Simulation summary

rupture of the Si–O bond of Si(OSiH3)3-OH (a molecular model of SiO2) on water attack assisted by 1,2-diaminoethane in aqueous medium, microsolvated by 3 extra waters, 1 mol/L etchant, associative route by ωB97M-V/SMD//B3LYP-D4 (remark: this method missed its lab check) → ΔE(IM3, adduct) relative to separated reactants -38.8 kJ mol⁻¹, electronic energy of the fourth transition state relative to the separated reactants (Si-O breaks and H transfer) -28.1 kJ/mol, electronic energy change from the isolated reactants to the product complex -62.8 kJ mol⁻¹